fluorinated (001) surface of monoclinic HfO2 with a bridging F coverage of 7.6 nm⁻², surface Hf atom (bonded to 4 O and 2 F, and to Cl of the adsorbate; 1.0 Å below the adsorbate-free surface's top heavy atom; Hf-O 2.02 to 2.24 Å, Hf-F 2.08 to 2.11 Å, Hf-adsorbate Cl 2.75 Å) beside intact adsorbed AlCl3, adsorbed at a surface density of 0.95 × 10¹⁴ per cm²
functional: r²SCAN on r²SCAN+rVV10 geometries
remark: one of several forms of this termination; the surface is metastable, as it has a lower form
ground-state Bader charge of Hf: 2.68 e
final-state partial charge on Hf from Bader analysis, including the charge of the core hole: 2.82 e